PET-OMAD-S (machine-learned potential) predicts that Cs2InSb (#11) (uniaxially strained by -0.5% along [010]) has an energy relative to the unstrained cell of 0.086 meV/atom and a uniaxial stress, positive in tension of -0.116 GPa.

PBEsol predicts that Ir5Ni3 (#119) has a density of states within about 0.2 eV of the Fermi level of 1.603 states/eV per atom.

PBEsol gives SnGePb4 (#164) a density of states within about 0.4 eV of the Fermi level of 0.283 states/eV per atom.

PBEsol gives Sr2NbIrO6 (#225) a Poisson's ratio (Hill average) of 0.328, a longitudinal speed of sound in a polycrystal of 6.367 km/s, a transverse speed of sound in a polycrystal of 3.219 km/s and an elastic Debye temperature of 462.9 K.